DFT results

InSe monolayer, free-standing, with one top-side Se point vacancy and one V atom / HSE06+rVV10 on r²SCAN+rVV10 geometries (remark: not checked against measurements; leaving the opening costs more) / energy barrier for passing through the monolayer from its lowest-energy site 1.63 eV
polycrystalline Al (fcc) line with a 2 nm nonconducting liner, depth-to-width ratio 2, at 295 K, specularity p = 0, grain length equal to conductor width / r²SCAN + a Boltzmann-Landauer line model (remark: not checked against measurements; some of the line model's inputs missed their lab checks) / resistance per length, 10 nm wide trench 1320 Ω/μm / resistance per length, 15 nm wide trench 290 Ω/μm / resistance per length, 20 nm wide trench 113 Ω/μm / resistance per length, 50 nm wide trench 8.37 Ω/μm
hydrogen interstitial defect in amorphous In-Ga-Zn oxide of metal composition In:Ga:Zn = 2:1:1, S5 (171-atom structural model) / r2SCAN meta-GGA (remark: a learned potential made the glass; not checked against measurements; the RPA puts such levels lower in energy; the trap may ionise in a larger cell) / E_CBM − ε(+1/-1), each charge state in its own ground-state site -0.92 eV
bare Cu(111) slab, C atom (bonded to 2 H and 2 C) of intact adsorbed EtCOOH, coverage 1.14 × 10¹⁴ cm⁻² / r²SCAN ΔSCF on r²SCAN+rVV10 geometries (remark: its lab check passed, but had no case like this; the hole is probably overscreened in this small cell; a charge-transfer final state, so the main line may lie higher) / C 1s core-electron binding energy (CEBE) from E_F on a scale anchored to one measured line 286.24 eV
trisilylamine adsorbed on bare monoclinic ZrO2(-111), coverage 0.75 per nm², reacted: split into SiH3 (on O) and Si2NH6 (on Zr), 1 Si-N bond opened / ωB97M-V//r²SCAN+rVV10 (remark: not checked against measurements; other products may be lower) / reactive adsorption energy E_ads vs. gas-phase adsorbate (more negative = stronger binding) -2.64 eV
isolated neutral B–Co diatomic system, lowest-energy electronic solution found / scalar-relativistic r²SCAN / highest occupied molecular orbital (HOMO) energy at r = 0.8 Å -4.16 eV / highest occupied molecular orbital (HOMO) energy at r = 0.9 Å -3.93 eV / highest occupied molecular orbital (HOMO) energy at r = 1 Å -3.50 eV / highest occupied molecular orbital (HOMO) energy at r = 1.1 Å -3.29 eV / highest occupied molecular orbital (HOMO) energy at r = 1.2 Å -3.19 eV / highest occupied molecular orbital (HOMO) energy at r = 1.3 Å -4.60 eV
CCl4 on α-cristobalite SiO2(101) with 4.9 single silanols per nm², intact molecule, surface coverage 0.61 nm^-2 / r²SCAN+rVV10 (remark: this method missed its lab check) / energy of adsorption, negative when adsorption is favorable -0.42 eV
WAl5 [P6322, No. 182], (10-12) face, outer planes as cut: AlW/Al2/AlW/Al2 at depths of 0.0/0.5/1.0/1.5 Å / RPBE//rev-vdW-DF2 (remark: not checked against measurements) / E_vac − E_F 4.15 eV
o-hafnium(IV) oxide [Pca21, No. 29], Se at the O position (SeO), occupying 4a, 3 Hf + 1 O coordination at an average 2.21 Å, most favourable growth limit (Se at 0 eV, O at -3.35 eV relative to the elements) / r²SCAN with HSE06 band edges (remark: an unsure finite-size correction; not checked against measurements) / defect formation energy of the +4 charge state for E_F at the valence band edge -3.06 eV
antiparallel HfSe2 homobilayer switching from AbC AcB to AbC BaC stacking by interlayer sliding, site order: bottom to top, uppercase = anion / r²SCAN+rVV10 / lattice constant (fixed at the monolayer value) 3.748 Å
gas-phase abstraction Ir(MeCp)(chd) + OH → Ir(cyclo[C(CH2)CHCHCHCH])(chd) + H2O, chd: 1,3-cyclohexadiene / transition-state theory with Eckart tunneling on PBE0-D3(BJ)//ωB97X-D3(BJ) (remark: not checked against measurements) / log10 k at 100 °C (high-pressure limit, k in cm³ molecule⁻¹ s⁻¹) -10.5 / log10 k at 200 °C (high-pressure limit, k in cm³ molecule⁻¹ s⁻¹) -11.0 / log10 k at 300 °C (high-pressure limit, k in cm³ molecule⁻¹ s⁻¹) -11.3 / log10 k at 400 °C (high-pressure limit, k in cm³ molecule⁻¹ s⁻¹) -11.5
β-Si3N4(0001) slab carrying 6.0 OH and 6.0 NH surface groups per nm², reaction N-H* + HfI4 → N-HfI3* + HI, lateral cell area: 1.50 nm² / rev-vdW-DF2//r²SCAN+rVV10 (remark: r2SCAN+rVV10 missed its lab check on barriers; includes a surface proton's move; other bonds change too; the saddle may be that of another motion; the slab has a lower form) / energy barrier with respect to the adsorbed state 2.22 eV
product complex of the gas-phase reaction RuCp2 + Si(OH)(NH2)3 → Ru(OSi(NH2)3)Cp + CpH, singlet; second reactant: a molecular model of a silanol on nitride; surface modeled: silicon nitride / ωB97M-V//ωB97X-D3(BJ) (remark: not checked against measurements) / ΔH_298 with respect to the isolated reactants 123.2 kJ/mol
amorphous InGaZnO4, O atom (bonded to 2 In and 2 Zn; 3.26 Å from the defect) at an O vacancy holding two H (charge +2; as one H on metal and a hydroxyl; the missing O was bonded to 2 In, 1 Ga and 1 Zn; nearest metals Ga at 2.0 Å, In at 2.2 Å, Zn at 2.5 Å, In at 2.5 Å and Zn at 3.2 Å) / r2SCAN meta-GGA (remark: such values missed their lab check; a learned potential made the glass) / ¹⁷O quadrupolar coupling constant C_Q 2.37 MHz / electric field gradient asymmetry parameter 0.21
gas-phase dissociative ionization e⁻ + HMe-amd → CH3NHC(CH3)NCH2 + H⁺ + 2 e⁻, parent molecule: N,N'-dimethylacetamidine / B2GP-PLYP-D3(BJ)//ωB97X-D3(BJ) (remark: this method's mean absolute error is over its lab check's limit) / reaction threshold energy from thermochemistry at 0 K 17.20 eV
AlN(0001) with 3/4 ML NH2 and 1/4 ML NH3 on the top-layer Al atoms, reaction N-H* + MoOCl4 → N-MoCl4(OH)*, lateral cell area: 1.00 nm² / r²SCAN+rVV10 (remark: this method missed its lab check on barriers; an electron probably moves on adsorption; other bonds change too; the adsorbed molecule is an ion; the polar slab has an unscreened field) / energy barrier with respect to the adsorbed state 1.16 eV
an O vacancy near the interface of monoclinic HfO2(001) on amorphous SiO2, 3.5 Å into the monoclinic HfO2 from interface 2, at a site bonded to 3 Hf, Fermi level at the VBM of monoclinic HfO2, against O2 molecules / HSE06 hybrid DFT (remark: one site in one model; not checked against measurements) / formation energy, charge state 0 6.46 eV / formation energy, charge state -1 11.84 eV / formation energy, charge state -2 17.28 eV
the reaction Sc(CH3C(O)CHC(CH2)O)* → Sc* + CH3C(O)CHC(CH2)O* on Al/Sc-terminated Al3Sc(111) / harmonic transition-state theory on optB88-vdW//rev-vdW-DF2 (remark: the same calculation in rev-vdW-DF2 missed its lab check on barriers; the saddle has no imaginary mode on a rigid slab; DFT didn't follow the whole path) / log10(k_f/s⁻¹) at 200 °C -7.8 / log10(k_f/s⁻¹) at 300 °C -4.3 / log10(k_f/s⁻¹) at 400 °C -1.8 / base-10 logarithm of the per-site reverse rate constant in s⁻¹ at 300 °C and unit coverages 7.2
non-crystalline Al2O3 carrying 7.2 OH per nm² of surface, F atom (bonded to C, and to Al of the surface) of intact adsorbed CH2F2, coverage 0.90 × 10¹⁴ cm⁻² / r²SCAN ΔSCF on r²SCAN+rVV10 geometries (remark: its lab check passed, but had no case like this; one small patch, and a learned potential made the glass; the surface is metastable, as it has a lower form) / F 1s binding energy (referenced to the vacuum level of the adsorbate-free surface, calibrated to one measured line) 693.57 eV
indium monoarsenide (InAs), F at the As position (FAs), neutral, F relaxed off-center, resembling a vacancy-interstitial pair / PBEsol (partly with r²SCAN force constants) + T-matrix and Boltzmann transport (remark: the same calculation in r2SCAN missed its lab check; the host's gap nearly or wholly closes in this functional; rough, as an atom is too loosely held to be harmonic) / 300 K lattice thermal conductivity at a defect density of 1E17 cm-3 20.7 W m⁻¹ K⁻¹ / phononic thermal conductivity at 300 K with 1 × 10¹⁸ defects per cubic centimeter 19.9 W m⁻¹ K⁻¹ / κ_L at 300 K with 1 × 10¹⁹ defects/cm³ 15.4 W m⁻¹ K⁻¹ / k_ph (300 K, defect conc. 1e20 cm⁻³) 7.57 W m⁻¹ K⁻¹ / phonon heat conductivity for 1 × 10²¹ defects per cubic centimeter at 300 K 2.84 W m⁻¹ K⁻¹
gallium mononitride (GaN) [P63mc, No. 186], wurtzite phase, tensile loading in the [2-1-10] direction under 4 GPa constant confining pressure, remaining stresses relaxed, stress and strain measured from the hydrostatically compressed state / r2SCAN meta-GGA / H(ε = 15%) − H(ε = 0) in tension 185.8 meV per atom / H(ε = 17.5%) − H(ε = 0) in tension 240.6 meV per atom / H(ε = 20%) − H(ε = 0) in tension 298.3 meV per atom / H(ε = 22.5%) − H(ε = 0) in tension 357.4 meV per atom / H(ε = 23.8%) − H(ε = 0) in tension 388.2 meV per atom / H(ε = 25%) − H(ε = 0) in tension 415.8 meV per atom
the reaction SiH2I* → SiHI* + H* on Ni-terminated δ-Ni2Si(100) (axes b < a < c) / rev-vdW-DF2 / Si–H distance in the transition state, breaking bond 2.77 Å / rigid-slab imaginary frequency at the first-order saddle point, given as a positive number 300 1/cm / net atomic Bader charges summed over the adsorbate in the transition state 0.06 e / ZPE correction to E_a,fwd -0.08 eV
adsorbed Al(CH3) on the (321) surface of molybdenum, simulation cell of 1.11 nm² in the surface plane / optB88-vdW//rev-vdW-DF2 (remark: not checked against measurements; a forced packing, past saturation) / mean reaction energy per adsorbate for forming the adlayer from Al(s), CH4(g) and H2(g), at 13.5 nm⁻² -0.11 eV
the gas-phase dissociative ionization e⁻ + WO2(NMe2) → WO(NMe2)⁺ + O + 2 e⁻ / PBE0-D3(BJ)//ωB97X-D3(BJ) (remark: not checked against measurements; a ground state's spin is unsure) / reaction threshold energy from thermochemistry at 0 K 14.59 eV